Compound & System & Theory & Remark & Mean reaction energy between 8.1 nm⁻² and this coverage [eV] \\
\hline
F/GaN(10$\bar{1}$0) with 12.2 F atoms nm⁻² adsorbed on the originally clean surface & reaction 1/2 F2(g) → F(surface), periodic surface cell, 0.99 nm² in area & rev-vdW-DF2//r²SCAN+rVV10 & not checked against measurements; a rebuilt layer, which a real surface needn't reach; this coverage is unstable against its neighbours, or a lower structure was missed & -2.59 \\